First-principles data

| Crystal | Space group | Theory | Remark | Result |
|---|---|---|---|---|
| La<sub>4</sub>AgCu<sub>6</sub>S<sub>10</sub> | P-1 | DFT (r2SCAN) | - | mean Bader charge (Ag) 0.48 e; mean Bader charge (La) 1.90 e; mean Bader charge (Cu) 0.49 e; mean Bader charge (S) -1.10 e |
| ZrNb<sub>2</sub>B<sub>6</sub> | P6/mmm | DFT (r2SCAN) | - | reflectance (450 nm) 42 %; reflectance (550 nm) 56 %; reflectance (633 nm) 66 %; reflectance (650 nm) 67 % |
| La<sub>2</sub>AgGa<sub>10</sub> | I4/mmm | DFT (r2SCAN) | metallic, and in good metals electrons carry most of the heat | bulk over shear modulus 2.20; longitudinal sound speed 4.19 km/s; transverse sound speed 2.22 km/s; mean sound speed 2.49 km/s; Debye temperature 272 K; minimum lattice thermal conductivity 0.65 W/(m K) |
| HfRhAs | Pnma | DFT (r2SCAN) | - | elastic constant (C11) 275 GPa; elastic constant (C12) 153 GPa; elastic constant (C13) 133 GPa; elastic constant (C22) 286 GPa; elastic constant (C23) 151 GPa; elastic constant (C33) 331 GPa |
| Ta<sub>2</sub>WFe | Fm-3m | DFT (r2SCAN) | - | interband ε2 (3 eV) 19; interband ε2 (5 eV) 14 |
| SrLaCrSnO<sub>6</sub> | Pc | r2SCAN+U | - | shear modulus 87.9 GPa; Young's modulus 226 GPa; Poisson ratio 0.28; density 6.51 g/cm³; hydrostatic bulk modulus 173 GPa; universal anisotropy index 0.04 |
| Rb<sub>2</sub>Tl<sub>2</sub>Se<sub>2</sub>S | C2/m | r2SCAN+rVV10 | - | electron density of states mass 0.63 m_e; effective density of conduction states at 300 K 1.3e+19 per cm³; distance to the next conduction band 1.72 eV; hole mass 0.66 m_e; hole density of states mass 2.3 m_e; effective density of valence states at 300 K 8.7e+19 per cm³ |
| Hf<sub>3</sub>TaRu<sub>2</sub> | P4/mmm | DFT (r2SCAN) | - | nearest neighbours (Hf–Ru) 2.79 Å; nearest neighbours (Hf–Ta) 2.98 Å |
| Ca4PS2Br | P2/m | DFT (r2SCAN) | - | electron density of states mass 0.56 m_e; effective density of conduction states at 300 K 1.1e+19 per cm³; distance to the next conduction band 0.02 eV; hole mass 0.67 m_e; hole density of states mass 1.1 m_e; effective density of valence states at 300 K 2.8e+19 per cm³ |
| Li<sub>2</sub>Tl<sub>2</sub>MgF<sub>6</sub> | R-3m | DFT (r2SCAN) | - | hole mass (in the ab plane) 2.5 m_e; hole mass (along c) 3.8 m_e |
| LaCuNb<sub>2</sub>O<sub>7</sub>Br | P4/mmm | DFT (r2SCAN) | - | bulk modulus 157 GPa |
| Ti<sub>2</sub>Pd<sub>9</sub>Bi | P4/mmm | DFT (r2SCAN) | - | field gradient Vzz (Ti) -0.30 ×10²¹ V/m²; field gradient's asymmetry (Ti) 0.00; quadrupole coupling size (Ti) 1.78 MHz; highest NQR line (Ti) 0.381 MHz; field gradient Vzz (Bi) 8.39 ×10²¹ V/m²; field gradient's asymmetry (Bi) 0.00 |
| LaMg<sub>16</sub>Al<sub>12</sub> | R3m | DFT (r2SCAN) | - | volume 20.2 Å³ per atom |
| CmSb3O9 | Cmcm | hybrid DFT (HSE06) | - | computed band gap 3.34 eV |
| MoRu<sub>3</sub> | Imm2 | DFT (r2SCAN) | - | permittivity at 633 nm (ε1) 0.90; permittivity at 633 nm (ε2) 47 |
| ScMg<sub>14</sub>In | P4/mmm | DFT (r2SCAN) | - | interband ε2 (0.5 eV) 166; interband ε2 (0.75 eV) 96; interband ε2 (1 eV) 52; interband ε2 (1.25 eV) 34; interband ε2 (1.5 eV) 24; interband ε2 (2 eV) 11 |